Simulation summary

According to r2SCAN, Ag1 Ga1 Pd1 Sc1 [F-43m, no. 216] has an unscreened Drude ħω_p of 4.89 eV, an energy of the lowest plasmon mode of 12.83 eV, a plasmonic quality factor −ε1/ε2 at 633 nm of 0.81, a fraction of incident sunlight absorbed by an opaque specimen of 42 %, a fraction of daylight transmitted by a 10-nm-thick film of 47 % and an interband ε2 averaged over 800–2500 nm of 31.

According to r²SCAN+rVV10, Ir1 S1 Te2 Y4 [P2/m, no. 10] has an unscreened Drude ħω_p of 2.82 eV, a smallest principal Drude plasma energy ħω_p of 2.52 eV, an energy of the lowest plasmon mode of 15.42 eV, a fraction of incident sunlight absorbed by an opaque specimen of 62 %, a fraction of daylight transmitted by a 10-nm-thick film of 51 % and an energy width ΔE of the hyperbolic window of 0.00 eV.

At the r2SCAN level, Hf1 Mg5 Pd6 [Immm, no. 71] shows an unscreened Drude ħω_p of 5.15 eV, a smallest principal Drude plasma energy ħω_p of 4.66 eV, an energy of the lowest plasmon mode of 12.40 eV, a plasmonic quality factor −ε1/ε2 at 633 nm of 0.75, a fraction of incident sunlight absorbed by an opaque specimen of 31 % and a fraction of daylight transmitted by a 10-nm-thick film of 33 %.

At the r2SCAN level, Tb4Rh7Sb6 [Im-3m] shows an unscreened Drude ħω_p of 2.48 eV, an energy of the lowest plasmon mode of 15.81 eV, a plasmonic quality factor −ε1/ε2 at 633 nm of 0.04, a fraction of incident sunlight absorbed by an opaque specimen of 48 %, a fraction of daylight transmitted by a 10-nm-thick film of 28 % and an interband ε2 averaged over 800–2500 nm of 31.

At the r2SCAN level, C1 Mg1 Rh3 [Pm-3m, no. 221] shows an unscreened Drude ħω_p of 4.29 eV, a fraction of incident sunlight absorbed by an opaque specimen of 43 %, a fraction of daylight transmitted by a 10-nm-thick film of 18 % and an interband ε2 averaged over 800–2500 nm of 22.

At the r2SCAN level, As1 Mn1 Ni5 [P4/mmm, no. 123] shows an unscreened Drude ħω_p of 4.32 eV, a smallest principal Drude plasma energy ħω_p of 4.05 eV, an energy of the lowest plasmon mode of 13.20 eV, a plasmonic quality factor −ε1/ε2 at 633 nm of 0.22, a fraction of incident sunlight absorbed by an opaque specimen of 37 % and a fraction of daylight transmitted by a 10-nm-thick film of 20 %.

At the r2SCAN level, Cu1 Sb1 Zr2 [P21/m, no. 11] shows an unscreened Drude ħω_p of 3.40 eV, a smallest principal Drude plasma energy ħω_p of 2.44 eV, an energy of the lowest plasmon mode of 16.07 eV, a fraction of incident sunlight absorbed by an opaque specimen of 52 %, a fraction of daylight transmitted by a 10-nm-thick film of 29 % and an energy width ΔE of the hyperbolic window of 0.00 eV.

At the r²SCAN+rVV10 level, Ta3Te4Se2 [C2/m] shows an unscreened Drude ħω_p of 2.28 eV, a smallest principal Drude plasma energy ħω_p of 1.19 eV, an energy of the lowest plasmon mode of 20.09 eV, a fraction of incident sunlight absorbed by an opaque specimen of 56 %, a fraction of daylight transmitted by a 10-nm-thick film of 39 % and an energy width ΔE of the hyperbolic window of 0.26 eV.